amorphous In-Ga-Zn oxide (In:Ga:Zn = 4:1:1), Zn atom (bonded to 4 O; 3.83 Å from the defect) at interstitial H (charge +1; as a hydroxyl; nearest metals In at 2.7 Å, In at 2.8 Å, In at 2.9 Å, In at 3.0 Å and In at 3.1 Å) | LAK on r2SCAN geometries (remark: such values missed their lab check; a learned potential made the glass; includes a lasting rearrangement of the glass) | zinc-67 quadrupolar coupling C_Q: 17.2 MHz
initially bare amorphous InGaZnO4, after replacing 1.7 O per nm² by 2 F each, 1.16 nm² cell | r2SCAN+rVV10 (remark: one patch of a glass that a learned potential made) | mean QTAIM (Bader) atomic charge in the starting surface, surface Zn subsequently bonded to 1 added F: 1.28 e | post-modification mean Bader charge of surface Zn bound to 1 added F: 1.34 e | starting mean length of the surviving Zn–O back bonds at surface Zn to which 1 added F will be bonded: 1.905 Å | average backbond length to O after the modification for surface Zn bound to 1 of the added F (intact backbonds only): 1.931 Å
c-Si, Ta in an interstitial position, total spin moment of 3 μB in the +2 charge state and 2 μB in the +1 charge state | r2SCAN + one-dimensional multiphonon theory with HSE06 coupling (remark: the spin is unsure; other routes probably dominate; such values missed their lab check badly, and real capture can be far faster) | direct nonradiative multiphonon hole capture cross section at T = 300 K, initial charge state +1: 8.2e-18 cm²
the gas-phase reaction Si(OEt)4 + H2O → Si(OH)(OEt)3 + EtOH | r2SCAN-D4//PBE0-D3(BJ) (remark: not checked against measurements; the barrier from the reactants' complex may be much higher) | single-step enthalpy barrier at 298 K from separated reactants: 74.4 kJ mol⁻¹
amorphous In-Ga-Zn oxide (In:Ga:Zn = 2:2:1), O atom (bonded to 4 In; 3.54 Å from the defect) at interstitial H (charge +1; as a hydroxyl; nearest metals In at 2.3 Å, In at 2.6 Å, In at 2.7 Å, In at 2.7 Å and Ga at 3.0 Å) | r2SCAN (remark: such values missed their lab check; a learned potential made the glass; includes a lasting rearrangement of the glass) | nuclear quadrupole coupling constant C_Q of ¹⁷O: 1.55 MHz | electric-field-gradient (EFG) asymmetry η: 0.84
aqueous cleavage of the Si-O bond of Si(OH)-O at a corner of the cage Si4O6, whose other corners bear H (a cluster model of SiO2) by F⁻, 3 additional explicit water molecules, 1 M etchant, associative mechanism | ωB97M-V/SMD//B3LYP-D4 (remark: this method missed its lab check) | E_el(reactant complex) − E_el(separated reactants): -58.4 kJ mol⁻¹ | ΔE_elec of TS1 (Si-F formation) vs. separated reactants: -41.7 kJ mol⁻¹ | ΔE_elec of the intermediate (adduct) vs. separated reactants: -81.1 kJ mol⁻¹ | electronic energy ΔE of the second TS (rupture of the Si–O bond) measured from the separated reactants: -69.4 kJ mol⁻¹ | relative electronic energy of the product complex (separated reactants set to zero): -136.1 kJ mol⁻¹
the gas-phase reaction ZnBr2 → ZnBr + Br | a collision-limit estimate on ωB97M(2)//PBE0-D3(BJ) (remark: not checked against measurements) | log10 k_∞ (s⁻¹), upper bound, 200 °C: -24.6 | log10 k_∞ (s⁻¹), upper bound, 300 °C: -17.3 | log10 k_∞ (s⁻¹), upper bound, 400 °C: -12.2
Si–Si bond breaking by HF attack on SiH2(OH)-Si(OH)3 in water (cluster model for Si), 3 additional explicit water molecules, 1 M etchant, associative mechanism | DLPNO-CCSD(T)/CBS//B3LYP-D4 plus ωB97M-V/SMD solvation (remark: this method missed its lab check; the change with temperature is unreliable) | log₁₀(k_TST/s⁻¹) per bond (80 °C, [etchant] = 1 M): -3.1
hydrogen interstitial near the heterointerface of an amorphous HfO2 film on amorphous Al2O3, 4.6 Å inside a-Al2O3 from interface 2, coordinated by 1 O (q = +1) or 2 Al (q = -1) | r2SCAN (remark: one site in one model; the same calculation in HSE06 missed its lab check) | (+1/-1) charge transition level above the VBM of amorphous HfO2: 2.95 eV
gas-phase reaction Ta(NEtMe)5 → TaH(NEtMe)4 + MeN=CHMe | r2SCAN-D4//PBE0-D3(BJ) (remark: not checked against measurements) | Δ‡H at 298 K (one step): 153.1 kJ mol⁻¹
cyclo[C(CCH)CCHCHCH]_ads → cyclo[C(CC)CCHCHCH]_ads + H_ads at the Al/Co-terminated CoAl(110) surface | rev-vdW-DF2 (remark: this method missed its lab check) | activation energy (E_a) relative to the adsorbed reactant state: 1.06 eV
the gas-phase reaction Al(CH3O)Cl2 → AlHCl2 + HCHO | r2SCAN-D4//PBE0-D3(BJ) (remark: not checked against measurements) | enthalpy of reaction at 298 K: 220.8 kJ mol⁻¹
clean W(110), surface W atom (bonded to 10 W, and to O of the adsorbate; 0.1 Å above the adsorbate-free surface's top heavy atom; one of 4 alike) beside reacted MeSO3H (split into CH3O2S (on W) and OH (on W)), coverage 0.88 × 10¹⁴ cm⁻² | RPBE ΔSCF on r2SCAN+rVV10 geometries (remark: its lab check passed, but had no case like this; other products may be lower) | Fermi-referenced W 4f7/2 XPS binding energy calibrated to a single measured peak: 31.38 eV | E_B(W 4f7/2) − E_B(substrate W 4f7/2): -0.01 eV
Re(0001) with a terrace Cl density of 3.8 per nm², etch step *ReO3 + *Cl → ReO3Cl(g) (the Re is an adatom, and takes Cl from the terrace), surface unit cell of 1.05 nm² | RPBE//r2SCAN+rVV10 (remark: not checked against measurements; other bonds change too) | ΔE to the separated products: 2.17 eV | reaction energy to the adsorbed products, before desorption: 0.29 eV | product desorption energy: 1.88 eV | negative of the adsorption energy of the gaseous product in its most stable adsorbed form found: 1.51 eV
Mn_3 on single-layer MoS2, most stable structure located, not reacted with the substrate | r2SCAN+rVV10 (remark: this method missed its lab check; rests on an intact structure that is metastable against reacting with the surface; its magnetic state differs between methods) | energy gain per atom on clustering of isolated adatoms (positive if clustering is favourable): 0.60 eV | single-atom removal energy, referenced to an isolated adatom on the surface: 1.11 eV | binding energy per atom relative to free atoms (positive = bound): 1.65 eV
Br⁺ fragment ion production via e⁻ + TiBr3 → TiBr2 + Br⁺ + 2e⁻ in the gas phase | ωB97M-V//ωB97X-D3(BJ) (remark: not checked against measurements) | thermochemical onset at 0 K: 15.26 eV